Calculated properties

wurtzite-derived Mg2SbN3 (space group Cmc21), temperature: 300, grain: 50, mass of: Sb, mass: 24.3 | Boltzmann equation in the hybrid HSE06, with Sb's mass set to 24.3 | κ$_{C}$/(κ$_{P}$ + κ$_{C}$) at T = 300 K (phonon BTE, HSE06, mass substitution on one element): 0.60 % | proportion of heat-carrying phonon scattering due to 4-phonon interactions at 300 K (Peierls-Boltzmann equation, HSE06 hybrid functional, one element assigned a different mass): 3.0 % | Λ$_{50}$% of κ$_{L}$ accumulation (300 K, BTE, HSE06, one element's mass changed): 151.5 nm | κ$_{L}$ along a at 300 K (HSE06 BTE, one element's mass changed): 54.51 W/m-K | lattice thermal conductivity along the b axis at 300 K from the Boltzmann transport equation in HSE06 with the atomic mass of one element changed: 61.23 W/m-K | HSE06 phonon thermal conductivity in the c direction at 300 K from the Boltzmann transport equation with the mass of one atomic species changed: 69.61 W/m-K
Y6WO12 (space group R-3), temperature: 300, mass of: W, mass: 88.9 | Boltzmann equation in the hybrid HSE06, with W's mass set to 88.9 | κ$_{C}$/(κ$_{P}$ + κ$_{C}$) at T = 300 K (phonon BTE, HSE06, mass substitution on one element): 13.09 % | proportion of heat-carrying phonon scattering due to 4-phonon interactions at 300 K (Peierls-Boltzmann equation, HSE06 hybrid functional, one element assigned a different mass): 9.7 % | Λ$_{50}$% of κ$_{L}$ accumulation (300 K, BTE, HSE06, one element's mass changed): 38.0 nm | κ$_{L}$ along a at 300 K (HSE06 BTE, one element's mass changed): 3.63 W/m-K | lattice thermal conductivity along the b axis at 300 K from the Boltzmann transport equation in HSE06 with the atomic mass of one element changed: 3.63 W/m-K | HSE06 phonon thermal conductivity in the c direction at 300 K from the Boltzmann transport equation with the mass of one atomic species changed: 4.76 W/m-K
stannite CuZn$_{2}$InS$_{4}$ (space group I$\bar{4}$2m), temperature: 300, mass of: Zn, mass: 200.6 | Boltzmann equation in the hybrid HSE06, with Zn's mass set to 200.6 | κ$_{C}$/(κ$_{P}$ + κ$_{C}$) at T = 300 K (phonon BTE, HSE06, mass substitution on one element): 0.85 % | proportion of heat-carrying phonon scattering due to 4-phonon interactions at 300 K (Peierls-Boltzmann equation, HSE06 hybrid functional, one element assigned a different mass): 15.5 % | Λ$_{50}$% of κ$_{L}$ accumulation (300 K, BTE, HSE06, one element's mass changed): 283.9 nm | κ$_{L}$ along a at 300 K (HSE06 BTE, one element's mass changed): 11.49 W/m-K | lattice thermal conductivity along the b axis at 300 K from the Boltzmann transport equation in HSE06 with the atomic mass of one element changed: 11.49 W/m-K | HSE06 phonon thermal conductivity in the c direction at 300 K from the Boltzmann transport equation with the mass of one atomic species changed: 10.93 W/m-K
BiMg2InN4 (space group Pmn21), temperature: 300, grain: 20, mass of: Bi, mass: 121.8 | Boltzmann equation in the hybrid HSE06, with Bi's mass set to 121.8 | κ$_{C}$/(κ$_{P}$ + κ$_{C}$) at T = 300 K (phonon BTE, HSE06, mass substitution on one element): 0.28 % | proportion of heat-carrying phonon scattering due to 4-phonon interactions at 300 K (Peierls-Boltzmann equation, HSE06 hybrid functional, one element assigned a different mass): 4.2 % | Λ$_{50}$% of κ$_{L}$ accumulation (300 K, BTE, HSE06, one element's mass changed): 271.9 nm | κ$_{L}$ along a at 300 K (HSE06 BTE, one element's mass changed): 68.04 W/m-K | lattice thermal conductivity along the b axis at 300 K from the Boltzmann transport equation in HSE06 with the atomic mass of one element changed: 37.73 W/m-K | HSE06 phonon thermal conductivity in the c direction at 300 K from the Boltzmann transport equation with the mass of one atomic species changed: 45.70 W/m-K
Ag$_{2}$InGaO$_{4}$ (space group P2/m), temperature: 300, mass of: Ga, mass: 114.8 | Boltzmann equation in the hybrid HSE06, with Ga's mass set to 114.8 | κ$_{C}$/(κ$_{P}$ + κ$_{C}$) at T = 300 K (phonon BTE, HSE06, mass substitution on one element): 1.88 % | proportion of heat-carrying phonon scattering due to 4-phonon interactions at 300 K (Peierls-Boltzmann equation, HSE06 hybrid functional, one element assigned a different mass): 15.4 % | Λ$_{50}$% of κ$_{L}$ accumulation (300 K, BTE, HSE06, one element's mass changed): 96.3 nm | κ$_{L}$ along a at 300 K (HSE06 BTE, one element's mass changed): 9.92 W/m-K | lattice thermal conductivity along the b axis at 300 K from the Boltzmann transport equation in HSE06 with the atomic mass of one element changed: 8.70 W/m-K | HSE06 phonon thermal conductivity in the c direction at 300 K from the Boltzmann transport equation with the mass of one atomic species changed: 20.49 W/m-K
MgCdSi$_{2}$As$_{4}$ (space group I$\bar{4}$), temperature: 300, mass of: Cd, mass: 24.3 | Boltzmann equation in the hybrid HSE06, with Cd's mass set to 24.3 | κ$_{C}$/(κ$_{P}$ + κ$_{C}$) at T = 300 K (phonon BTE, HSE06, mass substitution on one element): 0.36 % | proportion of heat-carrying phonon scattering due to 4-phonon interactions at 300 K (Peierls-Boltzmann equation, HSE06 hybrid functional, one element assigned a different mass): 12.5 % | Λ$_{50}$% of κ$_{L}$ accumulation (300 K, BTE, HSE06, one element's mass changed): 253.1 nm | κ$_{L}$ along a at 300 K (HSE06 BTE, one element's mass changed): 19.34 W/m-K | lattice thermal conductivity along the b axis at 300 K from the Boltzmann transport equation in HSE06 with the atomic mass of one element changed: 19.34 W/m-K | HSE06 phonon thermal conductivity in the c direction at 300 K from the Boltzmann transport equation with the mass of one atomic species changed: 19.24 W/m-K
MgSc$_{2}$Te$_{4}$ (space group C2/m), temperature: 300, mass of: Mg, mass: 72.6 | Boltzmann equation in the hybrid HSE06, with Mg's mass set to 72.6 | κ$_{C}$/(κ$_{P}$ + κ$_{C}$) at T = 300 K (phonon BTE, HSE06, mass substitution on one element): 5.06 % | proportion of heat-carrying phonon scattering due to 4-phonon interactions at 300 K (Peierls-Boltzmann equation, HSE06 hybrid functional, one element assigned a different mass): 7.2 % | Λ$_{50}$% of κ$_{L}$ accumulation (300 K, BTE, HSE06, one element's mass changed): 17.2 nm | κ$_{L}$ along a at 300 K (HSE06 BTE, one element's mass changed): 1.82 W/m-K | lattice thermal conductivity along the b axis at 300 K from the Boltzmann transport equation in HSE06 with the atomic mass of one element changed: 2.88 W/m-K | HSE06 phonon thermal conductivity in the c direction at 300 K from the Boltzmann transport equation with the mass of one atomic species changed: 2.13 W/m-K
CdBeS$_{2}$ (space group I$\bar{4}$2d), temperature: 300, mass of: Cd, mass: 200.6 | Boltzmann equation in the hybrid HSE06, with Cd's mass set to 200.6 | κ$_{C}$/(κ$_{P}$ + κ$_{C}$) at T = 300 K (phonon BTE, HSE06, mass substitution on one element): 1.71 % | proportion of heat-carrying phonon scattering due to 4-phonon interactions at 300 K (Peierls-Boltzmann equation, HSE06 hybrid functional, one element assigned a different mass): 8.1 % | Λ$_{50}$% of κ$_{L}$ accumulation (300 K, BTE, HSE06, one element's mass changed): 242.8 nm | κ$_{L}$ along a at 300 K (HSE06 BTE, one element's mass changed): 8.66 W/m-K | lattice thermal conductivity along the b axis at 300 K from the Boltzmann transport equation in HSE06 with the atomic mass of one element changed: 8.66 W/m-K | HSE06 phonon thermal conductivity in the c direction at 300 K from the Boltzmann transport equation with the mass of one atomic species changed: 6.23 W/m-K
YMoN$_{3}$ (space group C2/c), temperature: 300, mass of: N, mass: 28.0 | Boltzmann equation in the hybrid HSE06, with N's mass set to 28 | κ$_{C}$/(κ$_{P}$ + κ$_{C}$) at T = 300 K (phonon BTE, HSE06, mass substitution on one element): 7.14 % | proportion of heat-carrying phonon scattering due to 4-phonon interactions at 300 K (Peierls-Boltzmann equation, HSE06 hybrid functional, one element assigned a different mass): 4.9 % | Λ$_{50}$% of κ$_{L}$ accumulation (300 K, BTE, HSE06, one element's mass changed): 32.2 nm | κ$_{L}$ along a at 300 K (HSE06 BTE, one element's mass changed): 5.22 W/m-K | lattice thermal conductivity along the b axis at 300 K from the Boltzmann transport equation in HSE06 with the atomic mass of one element changed: 4.42 W/m-K | HSE06 phonon thermal conductivity in the c direction at 300 K from the Boltzmann transport equation with the mass of one atomic species changed: 8.39 W/m-K
monoclinic LuOF, temperature: 300, mass of: Lu, mass: 91.2 | Boltzmann equation in the hybrid HSE06, with Lu's mass set to 91.2 | κ$_{C}$/(κ$_{P}$ + κ$_{C}$) at T = 300 K (phonon BTE, HSE06, mass substitution on one element): 5.43 % | proportion of heat-carrying phonon scattering due to 4-phonon interactions at 300 K (Peierls-Boltzmann equation, HSE06 hybrid functional, one element assigned a different mass): 7.5 % | Λ$_{50}$% of κ$_{L}$ accumulation (300 K, BTE, HSE06, one element's mass changed): 18.2 nm | κ$_{L}$ along a at 300 K (HSE06 BTE, one element's mass changed): 5.64 W/m-K | lattice thermal conductivity along the b axis at 300 K from the Boltzmann transport equation in HSE06 with the atomic mass of one element changed: 7.24 W/m-K | HSE06 phonon thermal conductivity in the c direction at 300 K from the Boltzmann transport equation with the mass of one atomic species changed: 8.70 W/m-K
Sc2O2S (space group P-3m1), temperature: 300, mass of: Sc, mass: 175.0 | Boltzmann equation in the hybrid HSE06, with Sc's mass set to 175 | κ$_{C}$/(κ$_{P}$ + κ$_{C}$) at T = 300 K (phonon BTE, HSE06, mass substitution on one element): 1.00 % | proportion of heat-carrying phonon scattering due to 4-phonon interactions at 300 K (Peierls-Boltzmann equation, HSE06 hybrid functional, one element assigned a different mass): 5.0 % | Λ$_{50}$% of κ$_{L}$ accumulation (300 K, BTE, HSE06, one element's mass changed): 32.6 nm | κ$_{L}$ along a at 300 K (HSE06 BTE, one element's mass changed): 11.85 W/m-K | lattice thermal conductivity along the b axis at 300 K from the Boltzmann transport equation in HSE06 with the atomic mass of one element changed: 11.85 W/m-K | HSE06 phonon thermal conductivity in the c direction at 300 K from the Boltzmann transport equation with the mass of one atomic species changed: 7.48 W/m-K
chalcopyrite CuAlTe$_{2}$, temperature: 300, mass of: Te, mass: 79.0 | Boltzmann equation in the hybrid HSE06, with Te's mass set to 79 | κ$_{C}$/(κ$_{P}$ + κ$_{C}$) at T = 300 K (phonon BTE, HSE06, mass substitution on one element): 1.66 % | proportion of heat-carrying phonon scattering due to 4-phonon interactions at 300 K (Peierls-Boltzmann equation, HSE06 hybrid functional, one element assigned a different mass): 12.6 % | Λ$_{50}$% of κ$_{L}$ accumulation (300 K, BTE, HSE06, one element's mass changed): 141.8 nm | κ$_{L}$ along a at 300 K (HSE06 BTE, one element's mass changed): 6.61 W/m-K | lattice thermal conductivity along the b axis at 300 K from the Boltzmann transport equation in HSE06 with the atomic mass of one element changed: 6.61 W/m-K | HSE06 phonon thermal conductivity in the c direction at 300 K from the Boltzmann transport equation with the mass of one atomic species changed: 7.06 W/m-K
ilmenite-type MgGeO3 (space group R-3), temperature: 300, mass of: Mg, mass: 65.4 | Boltzmann equation in the hybrid HSE06, with Mg's mass set to 65.4 | κ$_{C}$/(κ$_{P}$ + κ$_{C}$) at T = 300 K (phonon BTE, HSE06, mass substitution on one element): 2.42 % | proportion of heat-carrying phonon scattering due to 4-phonon interactions at 300 K (Peierls-Boltzmann equation, HSE06 hybrid functional, one element assigned a different mass): 3.7 % | Λ$_{50}$% of κ$_{L}$ accumulation (300 K, BTE, HSE06, one element's mass changed): 63.1 nm | κ$_{L}$ along a at 300 K (HSE06 BTE, one element's mass changed): 15.00 W/m-K | lattice thermal conductivity along the b axis at 300 K from the Boltzmann transport equation in HSE06 with the atomic mass of one element changed: 15.00 W/m-K | HSE06 phonon thermal conductivity in the c direction at 300 K from the Boltzmann transport equation with the mass of one atomic species changed: 12.69 W/m-K
Ca$_{2}$YbO$_{3}$ (space group P$\bar{3}$m1), temperature: 300, mass of: Yb, mass: 40.1 | Boltzmann equation in the hybrid HSE06, with Yb's mass set to 40.1 | κ$_{C}$/(κ$_{P}$ + κ$_{C}$) at T = 300 K (phonon BTE, HSE06, mass substitution on one element): 2.68 % | proportion of heat-carrying phonon scattering due to 4-phonon interactions at 300 K (Peierls-Boltzmann equation, HSE06 hybrid functional, one element assigned a different mass): 10.5 % | Λ$_{50}$% of κ$_{L}$ accumulation (300 K, BTE, HSE06, one element's mass changed): 24.8 nm | κ$_{L}$ along a at 300 K (HSE06 BTE, one element's mass changed): 18.19 W/m-K | lattice thermal conductivity along the b axis at 300 K from the Boltzmann transport equation in HSE06 with the atomic mass of one element changed: 18.19 W/m-K | HSE06 phonon thermal conductivity in the c direction at 300 K from the Boltzmann transport equation with the mass of one atomic species changed: 18.39 W/m-K
Cu$_{2}$CdSnSe$_{3}$S (space group Cm), temperature: 300, mass of: Se, mass: 32.1 | Boltzmann equation in the hybrid HSE06, with Se's mass set to 32.1 | κ$_{C}$/(κ$_{P}$ + κ$_{C}$) at T = 300 K (phonon BTE, HSE06, mass substitution on one element): 1.69 % | proportion of heat-carrying phonon scattering due to 4-phonon interactions at 300 K (Peierls-Boltzmann equation, HSE06 hybrid functional, one element assigned a different mass): 22.1 % | Λ$_{50}$% of κ$_{L}$ accumulation (300 K, BTE, HSE06, one element's mass changed): 175.9 nm | κ$_{L}$ along a at 300 K (HSE06 BTE, one element's mass changed): 6.44 W/m-K | lattice thermal conductivity along the b axis at 300 K from the Boltzmann transport equation in HSE06 with the atomic mass of one element changed: 5.87 W/m-K | HSE06 phonon thermal conductivity in the c direction at 300 K from the Boltzmann transport equation with the mass of one atomic species changed: 5.93 W/m-K
Ba$_{2}$Hf$_{7}$O$_{16}$ (space group R$\bar{3}$), temperature: 300, mass of: Ba, mass: 87.6 | Boltzmann equation in the hybrid HSE06, with Ba's mass set to 87.6 | κ$_{C}$/(κ$_{P}$ + κ$_{C}$) at T = 300 K (phonon BTE, HSE06, mass substitution on one element): 14.88 % | proportion of heat-carrying phonon scattering due to 4-phonon interactions at 300 K (Peierls-Boltzmann equation, HSE06 hybrid functional, one element assigned a different mass): 7.1 % | Λ$_{50}$% of κ$_{L}$ accumulation (300 K, BTE, HSE06, one element's mass changed): 27.1 nm | κ$_{L}$ along a at 300 K (HSE06 BTE, one element's mass changed): 3.91 W/m-K | lattice thermal conductivity along the b axis at 300 K from the Boltzmann transport equation in HSE06 with the atomic mass of one element changed: 3.91 W/m-K | HSE06 phonon thermal conductivity in the c direction at 300 K from the Boltzmann transport equation with the mass of one atomic species changed: 5.53 W/m-K
GaAlO$_{3}$ (space group Pna2$_{1}$), temperature: 300, mass of: Ga, mass: 27.0 | Boltzmann equation in the hybrid HSE06, with Ga's mass set to 27 | κ$_{C}$/(κ$_{P}$ + κ$_{C}$) at T = 300 K (phonon BTE, HSE06, mass substitution on one element): 19.86 % | proportion of heat-carrying phonon scattering due to 4-phonon interactions at 300 K (Peierls-Boltzmann equation, HSE06 hybrid functional, one element assigned a different mass): 10.6 % | Λ$_{50}$% of κ$_{L}$ accumulation (300 K, BTE, HSE06, one element's mass changed): 22.8 nm | κ$_{L}$ along a at 300 K (HSE06 BTE, one element's mass changed): 6.78 W/m-K | lattice thermal conductivity along the b axis at 300 K from the Boltzmann transport equation in HSE06 with the atomic mass of one element changed: 5.36 W/m-K | HSE06 phonon thermal conductivity in the c direction at 300 K from the Boltzmann transport equation with the mass of one atomic species changed: 5.34 W/m-K
scheelite-type SrMoO$_{4}$, temperature: 300, mass of: Sr, mass: 40.1 | Boltzmann equation in the hybrid HSE06, with Sr's mass set to 40.1 | κ$_{C}$/(κ$_{P}$ + κ$_{C}$) at T = 300 K (phonon BTE, HSE06, mass substitution on one element): 10.08 % | proportion of heat-carrying phonon scattering due to 4-phonon interactions at 300 K (Peierls-Boltzmann equation, HSE06 hybrid functional, one element assigned a different mass): 8.8 % | Λ$_{50}$% of κ$_{L}$ accumulation (300 K, BTE, HSE06, one element's mass changed): 15.4 nm | κ$_{L}$ along a at 300 K (HSE06 BTE, one element's mass changed): 3.20 W/m-K | lattice thermal conductivity along the b axis at 300 K from the Boltzmann transport equation in HSE06 with the atomic mass of one element changed: 3.20 W/m-K | HSE06 phonon thermal conductivity in the c direction at 300 K from the Boltzmann transport equation with the mass of one atomic species changed: 2.77 W/m-K
HgGa$_{4}$As$_{4}$Se (space group R3m), temperature: 300, mass of: Hg, mass: 112.4 | Boltzmann equation in the hybrid HSE06, with Hg's mass set to 112.4 | κ$_{C}$/(κ$_{P}$ + κ$_{C}$) at T = 300 K (phonon BTE, HSE06, mass substitution on one element): 2.27 % | proportion of heat-carrying phonon scattering due to 4-phonon interactions at 300 K (Peierls-Boltzmann equation, HSE06 hybrid functional, one element assigned a different mass): 18.5 % | Λ$_{50}$% of κ$_{L}$ accumulation (300 K, BTE, HSE06, one element's mass changed): 33.0 nm | κ$_{L}$ along a at 300 K (HSE06 BTE, one element's mass changed): 7.95 W/m-K | lattice thermal conductivity along the b axis at 300 K from the Boltzmann transport equation in HSE06 with the atomic mass of one element changed: 7.95 W/m-K | HSE06 phonon thermal conductivity in the c direction at 300 K from the Boltzmann transport equation with the mass of one atomic species changed: 2.80 W/m-K
Al$_{3}$O$_{3}$N (space group R$\bar{3}$m), temperature: 300, mass of: Al, mass: 69.7 | Boltzmann equation in the hybrid HSE06, with Al's mass set to 69.7 | κ$_{C}$/(κ$_{P}$ + κ$_{C}$) at T = 300 K (phonon BTE, HSE06, mass substitution on one element): 2.00 % | proportion of heat-carrying phonon scattering due to 4-phonon interactions at 300 K (Peierls-Boltzmann equation, HSE06 hybrid functional, one element assigned a different mass): 3.0 % | Λ$_{50}$% of κ$_{L}$ accumulation (300 K, BTE, HSE06, one element's mass changed): 189.1 nm | κ$_{L}$ along a at 300 K (HSE06 BTE, one element's mass changed): 30.81 W/m-K | lattice thermal conductivity along the b axis at 300 K from the Boltzmann transport equation in HSE06 with the atomic mass of one element changed: 30.81 W/m-K | HSE06 phonon thermal conductivity in the c direction at 300 K from the Boltzmann transport equation with the mass of one atomic species changed: 33.85 W/m-K
CuHg$_{2}$GaS$_{4}$ (space group I$\bar{4}$), temperature: 300, mass of: Hg, mass: 66.0 | Boltzmann equation in the hybrid HSE06, with Hg's mass set to 66 | κ$_{C}$/(κ$_{P}$ + κ$_{C}$) at T = 300 K (phonon BTE, HSE06, mass substitution on one element): 5.00 % | proportion of heat-carrying phonon scattering due to 4-phonon interactions at 300 K (Peierls-Boltzmann equation, HSE06 hybrid functional, one element assigned a different mass): 29.0 % | Λ$_{50}$% of κ$_{L}$ accumulation (300 K, BTE, HSE06, one element's mass changed): 100.1 nm | κ$_{L}$ along a at 300 K (HSE06 BTE, one element's mass changed): 2.99 W/m-K | lattice thermal conductivity along the b axis at 300 K from the Boltzmann transport equation in HSE06 with the atomic mass of one element changed: 2.99 W/m-K | HSE06 phonon thermal conductivity in the c direction at 300 K from the Boltzmann transport equation with the mass of one atomic species changed: 2.91 W/m-K
Lu$_{2}$MgTe$_{4}$ (space group Fd$\bar{3}$m), temperature: 300, mass of: Mg, mass: 112.0 | Boltzmann equation in the hybrid HSE06, with Mg's mass set to 112 | κ$_{C}$/(κ$_{P}$ + κ$_{C}$) at T = 300 K (phonon BTE, HSE06, mass substitution on one element): 4.66 % | proportion of heat-carrying phonon scattering due to 4-phonon interactions at 300 K (Peierls-Boltzmann equation, HSE06 hybrid functional, one element assigned a different mass): 10.7 % | Λ$_{50}$% of κ$_{L}$ accumulation (300 K, BTE, HSE06, one element's mass changed): 127.7 nm | κ$_{L}$ along a at 300 K (HSE06 BTE, one element's mass changed): 2.81 W/m-K | lattice thermal conductivity along the b axis at 300 K from the Boltzmann transport equation in HSE06 with the atomic mass of one element changed: 2.81 W/m-K | HSE06 phonon thermal conductivity in the c direction at 300 K from the Boltzmann transport equation with the mass of one atomic species changed: 2.81 W/m-K
In$_{2}$AlP$_{3}$ (space group I$\bar{4}$m2), temperature: 300, mass of: P, mass: 121.8 | Boltzmann equation in the hybrid HSE06, with P's mass set to 121.8 | κ$_{C}$/(κ$_{P}$ + κ$_{C}$) at T = 300 K (phonon BTE, HSE06, mass substitution on one element): 0.20 % | proportion of heat-carrying phonon scattering due to 4-phonon interactions at 300 K (Peierls-Boltzmann equation, HSE06 hybrid functional, one element assigned a different mass): 10.0 % | Λ$_{50}$% of κ$_{L}$ accumulation (300 K, BTE, HSE06, one element's mass changed): 291.8 nm | κ$_{L}$ along a at 300 K (HSE06 BTE, one element's mass changed): 27.48 W/m-K | lattice thermal conductivity along the b axis at 300 K from the Boltzmann transport equation in HSE06 with the atomic mass of one element changed: 27.48 W/m-K | HSE06 phonon thermal conductivity in the c direction at 300 K from the Boltzmann transport equation with the mass of one atomic species changed: 18.35 W/m-K
AgCd$_{2}$InS$_{4}$ (space group Cm), temperature: 300, mass of: Cd, mass: 65.4 | Boltzmann equation in the hybrid HSE06, with Cd's mass set to 65.4 | κ$_{C}$/(κ$_{P}$ + κ$_{C}$) at T = 300 K (phonon BTE, HSE06, mass substitution on one element): 4.67 % | proportion of heat-carrying phonon scattering due to 4-phonon interactions at 300 K (Peierls-Boltzmann equation, HSE06 hybrid functional, one element assigned a different mass): 29.3 % | Λ$_{50}$% of κ$_{L}$ accumulation (300 K, BTE, HSE06, one element's mass changed): 35.1 nm | κ$_{L}$ along a at 300 K (HSE06 BTE, one element's mass changed): 1.86 W/m-K | lattice thermal conductivity along the b axis at 300 K from the Boltzmann transport equation in HSE06 with the atomic mass of one element changed: 2.57 W/m-K | HSE06 phonon thermal conductivity in the c direction at 300 K from the Boltzmann transport equation with the mass of one atomic species changed: 1.94 W/m-K
zinc-blende GeSi, temperature: 300, mass of: Si, mass: 72.6 | Boltzmann equation in the hybrid HSE06, with Si's mass set to 72.6 | κ$_{C}$/(κ$_{P}$ + κ$_{C}$) at T = 300 K (phonon BTE, HSE06, mass substitution on one element): 1.00 % | proportion of heat-carrying phonon scattering due to 4-phonon interactions at 300 K (Peierls-Boltzmann equation, HSE06 hybrid functional, one element assigned a different mass): 7.0 % | Λ$_{50}$% of κ$_{L}$ accumulation (300 K, BTE, HSE06, one element's mass changed): 367.1 nm | κ$_{L}$ along a at 300 K (HSE06 BTE, one element's mass changed): 82.70 W/m-K | lattice thermal conductivity along the b axis at 300 K from the Boltzmann transport equation in HSE06 with the atomic mass of one element changed: 82.70 W/m-K | HSE06 phonon thermal conductivity in the c direction at 300 K from the Boltzmann transport equation with the mass of one atomic species changed: 82.70 W/m-K
LaSiBO5 (space group P31), temperature: 300, mass of: Si, mass: 72.6 | Boltzmann equation in the hybrid HSE06, with Si's mass set to 72.6 | κ$_{C}$/(κ$_{P}$ + κ$_{C}$) at T = 300 K (phonon BTE, HSE06, mass substitution on one element): 9.18 % | proportion of heat-carrying phonon scattering due to 4-phonon interactions at 300 K (Peierls-Boltzmann equation, HSE06 hybrid functional, one element assigned a different mass): 5.2 % | Λ$_{50}$% of κ$_{L}$ accumulation (300 K, BTE, HSE06, one element's mass changed): 33.4 nm | κ$_{L}$ along a at 300 K (HSE06 BTE, one element's mass changed): 3.46 W/m-K | lattice thermal conductivity along the b axis at 300 K from the Boltzmann transport equation in HSE06 with the atomic mass of one element changed: 3.46 W/m-K | HSE06 phonon thermal conductivity in the c direction at 300 K from the Boltzmann transport equation with the mass of one atomic species changed: 5.71 W/m-K
baddeleyite-type NbON (space group P21/c), temperature: 300, grain: 20, mass of: Nb, mass: 180.9 | Boltzmann equation in the hybrid HSE06, with Nb's mass set to 180.9 | κ$_{C}$/(κ$_{P}$ + κ$_{C}$) at T = 300 K (phonon BTE, HSE06, mass substitution on one element): 1.57 % | proportion of heat-carrying phonon scattering due to 4-phonon interactions at 300 K (Peierls-Boltzmann equation, HSE06 hybrid functional, one element assigned a different mass): 2.8 % | Λ$_{50}$% of κ$_{L}$ accumulation (300 K, BTE, HSE06, one element's mass changed): 54.5 nm | κ$_{L}$ along a at 300 K (HSE06 BTE, one element's mass changed): 19.75 W/m-K | lattice thermal conductivity along the b axis at 300 K from the Boltzmann transport equation in HSE06 with the atomic mass of one element changed: 20.88 W/m-K | HSE06 phonon thermal conductivity in the c direction at 300 K from the Boltzmann transport equation with the mass of one atomic species changed: 19.42 W/m-K
PbGa4O8 (space group C2/m), temperature: 300, mass of: Pb, mass: 118.7 | Boltzmann equation in the hybrid HSE06, with Pb's mass set to 118.7 | κ$_{C}$/(κ$_{P}$ + κ$_{C}$) at T = 300 K (phonon BTE, HSE06, mass substitution on one element): 4.18 % | proportion of heat-carrying phonon scattering due to 4-phonon interactions at 300 K (Peierls-Boltzmann equation, HSE06 hybrid functional, one element assigned a different mass): 7.0 % | Λ$_{50}$% of κ$_{L}$ accumulation (300 K, BTE, HSE06, one element's mass changed): 39.7 nm | κ$_{L}$ along a at 300 K (HSE06 BTE, one element's mass changed): 6.68 W/m-K | lattice thermal conductivity along the b axis at 300 K from the Boltzmann transport equation in HSE06 with the atomic mass of one element changed: 12.75 W/m-K | HSE06 phonon thermal conductivity in the c direction at 300 K from the Boltzmann transport equation with the mass of one atomic species changed: 8.97 W/m-K
Hg3BeS4 (space group I-42m), temperature: 300, mass of: Hg, mass: 112.4 | Boltzmann equation in the hybrid HSE06, with Hg's mass set to 112.4 | κ$_{C}$/(κ$_{P}$ + κ$_{C}$) at T = 300 K (phonon BTE, HSE06, mass substitution on one element): 12.29 % | proportion of heat-carrying phonon scattering due to 4-phonon interactions at 300 K (Peierls-Boltzmann equation, HSE06 hybrid functional, one element assigned a different mass): 28.4 % | Λ$_{50}$% of κ$_{L}$ accumulation (300 K, BTE, HSE06, one element's mass changed): 61.6 nm | κ$_{L}$ along a at 300 K (HSE06 BTE, one element's mass changed): 1.56 W/m-K | lattice thermal conductivity along the b axis at 300 K from the Boltzmann transport equation in HSE06 with the atomic mass of one element changed: 1.56 W/m-K | HSE06 phonon thermal conductivity in the c direction at 300 K from the Boltzmann transport equation with the mass of one atomic species changed: 1.44 W/m-K
MgAl$_{2}$GeN$_{4}$ (space group I$\bar{4}$2m), temperature: 300, mass of: Mg, mass: 65.4 | Boltzmann equation in the hybrid HSE06, with Mg's mass set to 65.4 | κ$_{C}$/(κ$_{P}$ + κ$_{C}$) at T = 300 K (phonon BTE, HSE06, mass substitution on one element): 0.16 % | proportion of heat-carrying phonon scattering due to 4-phonon interactions at 300 K (Peierls-Boltzmann equation, HSE06 hybrid functional, one element assigned a different mass): 1.7 % | Λ$_{50}$% of κ$_{L}$ accumulation (300 K, BTE, HSE06, one element's mass changed): 269.6 nm | κ$_{L}$ along a at 300 K (HSE06 BTE, one element's mass changed): 84.14 W/m-K | lattice thermal conductivity along the b axis at 300 K from the Boltzmann transport equation in HSE06 with the atomic mass of one element changed: 84.14 W/m-K | HSE06 phonon thermal conductivity in the c direction at 300 K from the Boltzmann transport equation with the mass of one atomic species changed: 73.21 W/m-K
Mg$_{2}$InAsN$_{4}$ (space group Pmn2$_{1}$), temperature: 300, mass of: As, mass: 121.8 | Boltzmann equation in the hybrid HSE06, with As's mass set to 121.8 | κ$_{C}$/(κ$_{P}$ + κ$_{C}$) at T = 300 K (phonon BTE, HSE06, mass substitution on one element): 0.32 % | proportion of heat-carrying phonon scattering due to 4-phonon interactions at 300 K (Peierls-Boltzmann equation, HSE06 hybrid functional, one element assigned a different mass): 2.4 % | Λ$_{50}$% of κ$_{L}$ accumulation (300 K, BTE, HSE06, one element's mass changed): 345.0 nm | κ$_{L}$ along a at 300 K (HSE06 BTE, one element's mass changed): 47.89 W/m-K | lattice thermal conductivity along the b axis at 300 K from the Boltzmann transport equation in HSE06 with the atomic mass of one element changed: 31.71 W/m-K | HSE06 phonon thermal conductivity in the c direction at 300 K from the Boltzmann transport equation with the mass of one atomic species changed: 44.51 W/m-K
Sn(SeO$_{3}$)$_{2}$ (space group P2$_{1}$/c), temperature: 300, grain: 50, mass of: Sn, mass: 47.9 | Boltzmann equation in the hybrid HSE06, with Sn's mass set to 47.9 | κ$_{C}$/(κ$_{P}$ + κ$_{C}$) at T = 300 K (phonon BTE, HSE06, mass substitution on one element): 7.33 % | proportion of heat-carrying phonon scattering due to 4-phonon interactions at 300 K (Peierls-Boltzmann equation, HSE06 hybrid functional, one element assigned a different mass): 21.2 % | Λ$_{50}$% of κ$_{L}$ accumulation (300 K, BTE, HSE06, one element's mass changed): 24.1 nm | κ$_{L}$ along a at 300 K (HSE06 BTE, one element's mass changed): 5.64 W/m-K | lattice thermal conductivity along the b axis at 300 K from the Boltzmann transport equation in HSE06 with the atomic mass of one element changed: 3.30 W/m-K | HSE06 phonon thermal conductivity in the c direction at 300 K from the Boltzmann transport equation with the mass of one atomic species changed: 4.75 W/m-K